* loss of one Br atom from adsorbed MoO₂Br₂ to the Mo(110) surface, leaving MoO₂Br* and Br*: r2SCAN+rVV10//rev-vdW-DF2 (remark: the same calculation in rev-vdW-DF2 missed its lab check; it probably has a faster way to split) activation energy (E_a) relative to the adsorbed reactant state 0.30 eV, transition-state energy relative to the gas-phase reactant -5.75 eV
* porous OSG (SiCOH) network of composition Si₂₇C₁₈O₄₅H₅₄ with three Si atoms for every two methyl groups, reaction Si-O + H2O → Si-OH + H-O of one molecule with one Si-O bond, at one 1.63 Å bond picked as typical, with the attacked Si bonded to 3 O and 1 C, and the leaving O to 2 Si at an angle of 134° to the bond, at the transition state: r2SCAN+rVV10 (remark: the glass is a bond-switching model) atoms-in-molecules (AIM) charge on the Si undergoing attack 3.14 e, partial charge (Bader) on the leaving O -1.56 e, partial charge (Bader) on the molecule's O -1.39 e, Bader charge of the transferred hydrogen 0.68 e
* H-precovered 4H-SiC(0001̄) surface with bilayer steps, bare only where the reaction needs open sites, reaction SiHCl(g) → SiHCl* (addition to dangling bonds; the Si atom bridges the two sites) at an atom of a step's edge and a top atom bonded to it (bare Si and bare C), 2.62 nm² cell: r2SCAN+rVV10 (remark: this method missed its lab check on barriers; no saddle was found) activation energy relative to the initial point of the path 0.00 eV
* Be + Ga system (two neutral atoms in free space), lowest electronic state found, relative to the separate atoms: scalar-relativistic PBE0 (remark: not checked against measurements) interatomic potential energy U(r) at r = 0.8 Å 59.51 eV, interatomic potential energy U(r) at r = 0.9 Å 38.83 eV, interatomic potential energy U(r) at r = 1 Å 26.25 eV, interatomic potential energy U(r) at r = 1.1 Å 18.04 eV, interatomic potential energy U(r) at r = 1.2 Å 12.39 eV, interatomic potential energy U(r) at r = 1.3 Å 8.400 eV
* the gas-phase dissociative electron attachment e⁻ + Zn(OMe)2 → Zn(OMe)⁻ + OCH3: ωB97M-V//ωB97X-D3(BJ) (remark: not checked against measurements) minimum energy thermochemically required for the reaction at 0 K 1.78 eV
* removal of one fluorine atom from an isolated CoF₂(OH) molecule to leave CoF(OH): r2SCAN-D4//ωB97X-D3(BJ) (remark: not checked against measurements) bond dissociation energy at 0 K 3.73 eV
* gaseous P(vinyl)Cl2: PBE0-D3(BJ) dipole moment 2.48 D, orbital energy of the HOMO -7.63 eV, computed E_LUMO − E_HOMO 6.07 eV, vibrational zero-point energy 121.7 kJ/mol, entropy at 298 K and standard pressure 342 J/(mol K), harmonic wavenumber of the strongest infrared band 489 cm⁻¹
* the gas-phase reaction Mg(vinyl)Cl → MgCl + vinyl: CCSD(T)//PBE0-D3(BJ) (remark: not checked against measurements) bond-breaking enthalpy at 298 K 298.0 kJ/mol
* interface-adjacent O vacancy for o-Hf₀.₅Zr₀.₅O₂(100) on a-SiO₂, 4.5 Å into the orthorhombic Hf0.5Zr0.5O2 from interface 2, at a site bonded to 1 Hf + 2 Zr: HSE (remark: one site in one model; this method missed its lab check) Fermi contact coupling of 91Zr at the atom carrying the most spin, charge state -1 36.2 MHz
* c-BP, lithium at an interstitial site (Liᵢ), in the growth that favours it most, with chemical potentials relative to the elements of -0.83 eV for Li: r2SCAN with HSE06 band edges (remark: a lower state may be missing; not checked against measurements) formation energy at the VBM for charge state +1 1.02 eV, defect formation energy at mid-gap 2.00 eV
* a-InGaZnO (In:Ga:Zn = 5:1:6), O atom (bonded to 2 In and 2 Zn; 2.76 Å from the defect) at an O vacancy holding two H (charge +2; as one H on metal and a hydroxyl; the missing O was bonded to 1 In, 1 Ga and 1 Zn; nearest metals Zn at 1.7 Å, Ga at 2.0 Å, In at 2.8 Å, Zn at 3.3 Å and Zn at 3.3 Å): r²SCAN (remark: such values missed their lab check; a learned potential made the glass) ¹⁷O quadrupolar coupling constant C_Q 1.99 MHz, η_Q 0.69
* a-Si₃N₄ with an areal density of 4.3 per nm² for NH₂ and 4.3 per nm² for NH, reaction N-H* + Ru(tmm)(CO)3 → N-Ru(CO)3(tmm·H)* (Ru(tmm)(CO)3 = tricarbonyl(trimethylenemethane)ruthenium) at a full inhibitor layer of dichlorodimethylsilane (bound by SiMe2Cl2 + H* → SiC2H6Cl* + HCl; 2.6 per nm²), 1.16 nm² cell, gas at 10 Pa: transition-state theory on r2SCAN+rVV10 (remark: not checked against measurements; from a constrained structure, not a true saddle; its edge-sharing tetrahedra may be unusually reactive; one patch of a glass that a learned potential made; the product can fall back, so it assumes a further step that takes 1 s; the slab has a lower form; with estimated vibrations) log10 of the net rate per site in s⁻¹ at 150 °C, ignoring competing reactions -38.1, log10 of the net rate per site in s⁻¹ at 250 °C, ignoring competing reactions -33.4, log10 of the net rate per site in s⁻¹ at 350 °C, ignoring competing reactions -30.2
* atomic F adsorbed on Si(111), with one H on each top Si atom, coverage 0.87 per nm²: r2SCAN+rVV10 (remark: a bond of the surface opens) shortest F-Si bond length between adsorbate and surface 1.63 Å
* YAu2 [I4/mmm]: PBEsol + Boltzmann transport (remark: the same calculation in r2SCAN missed its lab check) ρ_ph along the a axis at 295 K 10.9 micro-ohm cm, ρ_c(295 K), phonon-limited 8.84 micro-ohm cm, direction-averaged phonon-limited resistivity at 295 K 10.1 micro-ohm cm
* Os_Mo in free-standing monolayer 2H-MoSe₂: HSE (remark: such sites, shapes and spins missed their lab check) total spin magnetisation (q = 0) 0.0 Bohr magnetons, minimum Os–Se distance for defect charge 0 2.42 Å, Bader charge of the Os atom in charge state 0 0.26 e, minimum Os–Se distance for defect charge -1 2.42 Å, Bader charge of the Os atom in charge state -1 0.29 e
* gaseous InMe2(dmp), name: (3-dimethylaminopropyl)dimethylindium (DADI): PBE0-D3(BJ)//ωB97X-D3(BJ) (remark: not checked against measurements; the ion is at best metastable) anion vertical detachment energy (after anion rearrangement) 1.06 eV
* gaseous AlH3(thf), thf: tetrahydrofuran: PBE0-D3(BJ) Al-H internuclear separation (center-ligand) 1.598 Å, Al-O internuclear separation (center-ligand) 1.966 Å, q_IAO of the central Al 0.57 e, net Bader charge on the Al center 2.29 e
* polar orthorhombic (Pca21) ZrO₂ with La on 12.5% of the cation sites and compensating vacancies on 3.12% of the O sites, stress-free, one quasi-random Zr28La4O62 cell: r2SCAN+rVV10 (remark: the polar phase is strongly distorted) mean static dielectric constant at fixed strain 29.6, static k value along the long a-axis at fixed strain 23.9, ε_22^S (static) 30.5, static k value along the polar c axis at fixed strain 34.4
* CH3CH(CH3)N adsorbed on Ni/Si-terminated NiSi(010) (axes b < a < c): rev-vdW-DF2 (remark: this method missed its lab check) E_form (ref. CH₄(g), NH₃(g), H₂(g)) 0.91 eV
* MgCl₂ bulk [R-3m], etch reaction MgCl2(s) + CH4(g) → MgCl(CH3)(g) + HCl(g): HSE06-D3(BJ)//r2SCAN+rVV10 (remark: only r2SCAN+rVV10 has a lab check's verdict) overall energy of reaction per atom etched 4.96 eV
* wurtzite GaN with Mg on 25% of the cation sites and Sn on 25% of the cation sites, stress-free, one quasi-random Ga24Mg12Sn12N48 cell, single domain: HSE (remark: not checked against measurements) 33 component of the piezoelectric stress tensor e 1.16 C m⁻², 31 component of the piezoelectric stress tensor e -0.50 C m⁻², 15 component of the piezoelectric stress tensor e -0.34 C m⁻², e31,f -0.86 C m⁻²
* gaseous N,N'-diisopropyl-N'',N''-dimethylguanidine (Hguan), C atom (bonded to H, N and 2 C; C-N 1.47 Å, C-C 1.52 to 1.53 Å), isolated molecule: r2SCAN ΔSCF on r2SCAN+rVV10 geometries C 1s BE (vs. E_vac, one-point calibration to experiment) 291.47 eV, C 1s XPS peak shift in binding energy, referenced to C with 4 bonded H neighbours in CH₄ vapour 0.63 eV, initial-state contribution to the carbon 1s chemical shift from carbon with 4 bonded hydrogen neighbours in CH₄ vapour 1.74 eV, final-state contribution to the C 1s core-level shift relative to C bonded to 4 H in gas-phase CH₄ -1.11 eV
* a-In₂O₃, O atom (bonded to 4 In at 2.09 to 2.23 Å), defect-free, quenched sample 4: HSE06 on r2SCAN geometries (remark: such values missed their lab check; a learned potential made the glass; the sign means little, as η is near 1) ¹⁷O quadrupolar coupling constant C_Q 0.99 MHz
* amorphous InGaZnO₄ quenched at 3 K/ps, O atom (bonded to 2 In and 1 Ga at 1.85 to 2.13 Å), defect-free, quenched sample 8: HSE06 on r2SCAN geometries (remark: such values missed their lab check; a learned potential made the glass) ¹⁷O quadrupolar coupling constant C_Q 3.39 MHz